Computed values

* rhombohedral NaAgF6 (R-3), neutral Na vacancy (V_Na), 32-atom simulation cell: r2SCAN net spin magnetisation per cell 0.999 μB, largest atomic spin magnetic moment 0.101 μB
* calcite-type FeBO3 (R-3c), neutral O interstitial, 40-atom cell: r²SCAN+rVV10 net spin magnetisation per cell 0.000 μB, largest atomic spin magnetic moment 3.901 μB
* Ga2Al4As3Sb3 (Pm), neutral As vacancy (site 2 of 3), 24-atom cell: r2SCAN (remark: doubtful) net spin magnetisation per cell 0.333 μB, largest atomic spin magnetic moment 0.044 μB
* ScAsO3 (R3m), Ge substituting for As, 1 in 7: PBEsol+SOC net spin magnetisation per cell 1 μB, largest atomic spin magnetic moment 0.331 μB, largest single-atom μ_orb (magnitude) 0.000 μB
* ScGeNbO6 (P42nm), neutral Ge vacancy, 36-atom cell: r²SCAN+D3(BJ)-ATM net spin magnetisation per cell 4 μB, largest atomic spin magnetic moment 0.775 μB
* t-ZrO2, Zn at the Zr position (Zn_Zr), site fraction 1/8: PBEsol+SOC net spin magnetisation per cell 1.997 μB, largest atomic spin magnetic moment 0.201 μB, largest single-atom μ_orb (magnitude) 0.011 μB
* BiTaO4 (P-1), Ni substituting for Bi (site 2 of 2), 25% Ni: LDA+U net spin magnetisation per cell 1 μB, largest atomic spin magnetic moment 0.819 μB
* SrMg2Ti2O7 (Imm2), neutral Mg-on-Ti antisite, 24-atom cell: r2SCAN net spin magnetisation per cell 2 μB, largest atomic spin magnetic moment 0.634 μB
* NaTaN2 (I-42d), Si substituting for N, 1 in 16: PBEsol net spin magnetisation per cell 1 μB, largest atomic spin magnetic moment 0.293 μB
* monoclinic Si2C3 (Cm), neutral Si vacancy (V_Si) (site 4 of 4), 50-atom simulation cell: revTPSS net spin magnetisation per cell 1.955 μB, largest atomic spin magnetic moment 0.303 μB
* sulphotsumoite (Bi3Te2S), Ta at the Bi position (Ta_Bi) (next to 3 Bi), site fraction 1/18: r²SCAN+D3(BJ) (remark: doubtful) net spin magnetisation per cell 0.222 μB, largest atomic spin magnetic moment 0.120 μB
* orthorhombic CsTlBr4 (P212121), Se at the Br position (Se_Br) (site 1 of 4), with 3.12% selenium: r2SCAN net spin magnetisation per cell 1 μB, largest atomic spin magnetic moment 0.586 μB
* monoclinic MgV2O6 (C2/m), Sc at the vanadium position (Sc_V), site fraction 1/6: r2SCAN (remark: doubtful: the run may have ended in a false, metastable or unconverged electronic or spin state) net spin magnetisation per cell 2 μB, largest atomic spin magnetic moment 0.940 μB
* HgCN2 (P21/c), Cu substituting for Hg, 1 in 8: AK13 net spin magnetisation per cell 0.999 μB, largest atomic spin magnetic moment 0.556 μB
* Ti5Pt3Ni2Ge5 (C2), neutral Ge vacancy (site 3 of 3), 30-atom cell: r2SCAN net spin magnetisation per cell 2 μB, largest atomic spin magnetic moment 0.385 μB
* monoclinic ordered In0.25Al0.75P0.5As0.5 (Cm), O at the P position (O_P) (next to 3 Al and 1 In), site fraction 1/8: SOGGA (remark: doubtful: the moment doesn't fit the electron count, so bands are partly filled on this k-mesh) net spin magnetisation per cell 0.832 μB, largest atomic spin magnetic moment 0.160 μB
* WAlO4 (C2/m), Ge substituting for Al, 1 in 6: optB88-vdW net spin magnetisation per cell 1 μB, largest atomic spin magnetic moment 0.310 μB
* β-HgS (F-43m), Au at the Hg position (Au_Hg), site fraction 1/27: MS-PBEl (remark: doubtful) net spin magnetisation per cell 0.499 μB, largest atomic spin magnetic moment 0.099 μB
* CuFe4NiO8 (C2/m), Mn substituting for Fe (4-fold site), 25% Mn: PBEsol+SOC (remark: doubtful: the moment doesn't fit the electron count, so bands are partly filled on this k-mesh) net spin magnetisation per cell 12.43 μB, largest atomic spin magnetic moment 3.724 μB, largest single-atom μ_orb (magnitude) 0.139 μB
* HfTiO4 (P-421m), Cl substituting for O (next to 2 Hf and 1 Ti), 1 in 16: PBEsol net spin magnetisation per cell 1 μB, largest atomic spin magnetic moment 0.237 μB
* Co2GeSi (R3), Cu substituting for Ge (site 2 of 2), 1 in 8: r²SCAN+rVV10 (remark: doubtful: the moment doesn't fit the electron count, so bands are partly filled on this k-mesh) net spin magnetisation per cell 4.875 μB, largest atomic spin magnetic moment 0.825 μB
* cubic SrTiO3 (Pm-3m), Zr at the Sr position (Zr_Sr), with 25% zirconium: LDA (remark: doubtful: the moment doesn't fit the electron count, so bands are partly filled on this k-mesh) net spin magnetisation per cell 1.056 μB, largest atomic spin magnetic moment 0.219 μB
* rhombohedral PdPbF6 (R-3m), neutral H in an interstitial position (H_i), 32-atom simulation cell: EV93 net spin magnetisation per cell 0.999 μB, largest atomic spin magnetic moment 0.638 μB
* tetragonal Hf2TiSiO8 (I-4m2), Al at the Si position (Al_Si), site fraction 1/4: PBEsol net spin magnetisation per cell 0.906 μB, largest atomic spin magnetic moment 0.098 μB
* orthorhombic HfTi2GeO8 (Pmm2), Bi at the Ge position (Bi_Ge), site fraction 1/4: r2SCAN net spin magnetisation per cell 1 μB, largest atomic spin magnetic moment 0.149 μB
* trigonal Ca2Bi2Se5 (P-3m1), Mg at the Bi position (Mg_Bi), site fraction 1/8: r²SCAN+D3(BJ) (remark: doubtful: the moment doesn't fit the electron count, so bands are partly filled on this k-mesh) net spin magnetisation per cell 0.555 μB, largest atomic spin magnetic moment 0.089 μB
* tetragonal LaBiO2Te (I4mm), Ge at the Bi position (Ge_Bi), site fraction 1/5: PBEsol (remark: doubtful) net spin magnetisation per cell 0.184 μB, largest atomic spin magnetic moment 0.033 μB
* Ge3N4 (P31c), Co substituting for Ge (site 1 of 2), 1 in 12: PBEsol net spin magnetisation per cell 1 μB, largest atomic spin magnetic moment 0.695 μB
* monoclinic Li2MnF5 (C2/c), Pt at the Mn position (Pt_Mn), site fraction 1/4: PBEsol net spin magnetisation per cell 3 μB, largest atomic spin magnetic moment 3.139 μB
* orthorhombic RbTe (Pbam), Ca at the Rb position (Ca_Rb), site fraction 1/16: r²SCAN+D4 net spin magnetisation per cell 1 μB, largest atomic spin magnetic moment 0.174 μB
* tetragonal In5Al2As7 (I-4m2), Zn at the In position (Zn_In) (site 1 of 3), site fraction 1/10: PBEsol (remark: doubtful) net spin magnetisation per cell 0.336 μB, largest atomic spin magnetic moment 0.042 μB
* CaMg8Y3 (P3m1), Ti substituting for Y (next to 3 Ca, 12 Mg and 1 Y), 1 in 9: TASK (remark: doubtful) net spin magnetisation per cell 3.304 μB